Simulation summary

With HSE06, we obtain for BaLaCuTeSeS [Pnma] a calculated least direct gap of 1.56 eV, a calculated band gap with spin-orbit coupling of 1.48 eV and a calculated least direct gap with spin-orbit coupling of 1.48 eV.
With r2SCAN+rVV10, we obtain for Pa2Br8Cl [C2/m] a calculated least direct gap of 0.09 eV and a calculated band gap with spin-orbit coupling of 0.00 eV.
Calculations on YBiSe3 [R3m] with HSE06 yield a calculated least direct gap of 1.57 eV, a calculated band gap with spin-orbit coupling of 0.72 eV and a calculated least direct gap with spin-orbit coupling of 0.72 eV.
With r2SCAN, we obtain for Dy3GaO6 [Cmc2_1] (remark: 4f levels left out) a calculated least direct gap of 4.45 eV.
Calculations on CsLiNp2Se4 [Cmcm] with r2SCAN+rVV10 yield a calculated least direct gap of 0.36 eV and a calculated band gap with spin-orbit coupling of 0.09 eV.
With HSE06, we obtain for Rb2CuF4 [Cmce] a calculated least direct gap of 4.94 eV.
Calculations on Li3Ca2TaS6 [C2/m] with HSE06 yield a calculated least direct gap of 2.60 eV, a calculated band gap with spin-orbit coupling of 2.18 eV and a calculated least direct gap with spin-orbit coupling of 2.48 eV.
With HSE06, we obtain for FrTl4Cl5 [Immm] a calculated least direct gap of 3.63 eV, a calculated band gap with spin-orbit coupling of 3.34 eV and a calculated least direct gap with spin-orbit coupling of 3.40 eV.
Calculations on LaCeMn2Sb2O2 [P4mm] with HSE06 yield a calculated least direct gap of 1.43 eV.
With r2SCAN, we obtain for Fr2Gd4Cu4S9 [C2/m] a calculated least direct gap of 0.98 eV and a calculated band gap with spin-orbit coupling of 0.91 eV.
With GW (G0W0 from r2SCAN), we obtain for Rb3(B12H12)Cl [R-3m] a calculated least direct gap of 8.01 eV, a quasiparticle weight at valence top of 0.82, a quasiparticle weight at conduction bottom of 0.86, a calculated band gap with spin-orbit coupling of 8.00 eV and a calculated least direct gap with spin-orbit coupling of 8.00 eV.
Calculations on ordered Sr0.75Ca0.25Se [P4/mmm] with HSE06 yield a calculated least direct gap of 3.02 eV, a calculated band gap with spin-orbit coupling of 2.88 eV and a calculated least direct gap with spin-orbit coupling of 2.88 eV.
Calculations on Ba2CuO2Cl [R-3m] with HSE06 yield a calculated least direct gap of 3.89 eV and a calculated band gap with spin-orbit coupling of 3.88 eV.
With HSE06, we obtain for Na2Pt(SeO3)2 [C2/m] a calculated least direct gap of 3.47 eV, a calculated band gap with spin-orbit coupling of 3.34 eV and a calculated least direct gap with spin-orbit coupling of 3.36 eV.
Calculations on SnCl4·5H2O [C2/c] with HSE06 yield a calculated least direct gap of 4.91 eV, a calculated band gap with spin-orbit coupling of 4.90 eV and a calculated least direct gap with spin-orbit coupling of 4.90 eV.
Calculations on Rb2ReCl4F2 [C2/m] with HSE06 yield a calculated least direct gap of 2.94 eV.
Calculations on TlMnBr3 [Pnma] with HSE06 yield a calculated least direct gap of 3.88 eV and a calculated band gap with spin-orbit coupling of 3.00 eV.
With HSE06, we obtain for YSc(AsO4)2 [I-4m2] a calculated least direct gap of 5.94 eV and a calculated band gap with spin-orbit coupling of 5.94 eV.
Calculations on Cs2KEuF6 [P-1] with HSE06 yield a calculated least direct gap of 5.31 eV.
Calculations on KSn(SO4)F [P-1] with HSE06 yield a calculated least direct gap of 5.03 eV, a calculated band gap with spin-orbit coupling of 4.90 eV and a calculated least direct gap with spin-orbit coupling of 5.00 eV.
With HSE06, we obtain for C10H14N2O8P2Zn2 [P2_1/c] a calculated least direct gap of 4.21 eV and a calculated band gap with spin-orbit coupling of 4.21 eV.
With HSE06, we obtain for NH4CrF4 [P4_2/mbc] a calculated least direct gap of 5.13 eV.
With HSE06, we obtain for C11H15NO4 [P21] a calculated least direct gap of 4.49 eV and a calculated band gap with spin-orbit coupling of 4.47 eV.
With HSE06, we obtain for Pa2AmO7 [R-3m] a calculated least direct gap of 2.24 eV.
With HSE06, we obtain for Ga3Cm(BO3)4 [R32] a calculated least direct gap of 6.62 eV and a calculated band gap with spin-orbit coupling of 5.78 eV.
With HSE06, we obtain for beta-potassium ditelluride [P6_3/mmc] a calculated least direct gap of 1.45 eV, a calculated band gap with spin-orbit coupling of 1.18 eV and a calculated least direct gap with spin-orbit coupling of 1.18 eV.
Calculations on Ba2CuTaO6 [Fm-3m] with HSE06 yield a calculated least direct gap of 2.09 eV and a calculated band gap with spin-orbit coupling of 1.97 eV.
Calculations on CaFe3O(PO4)3 [P21/m] with HSE06 yield a calculated least direct gap of 3.41 eV.
In experiments on CuI (F-43m), the band gap is 3.1 eV (approximate value). In experiments on CuI (γ, zincblende, F-43m), the band gap is 3.12 eV (direct). With HSE06, we obtain for beta-copper(I) iodide [P6_3mc] a calculated least direct gap of 2.75 eV, a calculated band gap with spin-orbit coupling of 2.52 eV and a calculated least direct gap with spin-orbit coupling of 2.52 eV.
With HSE06, we obtain for C12H18Br2 [P2_1/c] a calculated least direct gap of 5.67 eV and a calculated band gap with spin-orbit coupling of 5.66 eV.
With HSE06, we obtain for Cs2NaGdAt6 [Fm-3m] a calculated least direct gap of 3.46 eV and a calculated band gap with spin-orbit coupling of 2.82 eV.
Calculations on Fr2AuI5 [I4mm] with r2SCAN+rVV10 yield a calculated least direct gap of 1.00 eV, a calculated band gap with spin-orbit coupling of 0.76 eV and a calculated least direct gap with spin-orbit coupling of 0.82 eV.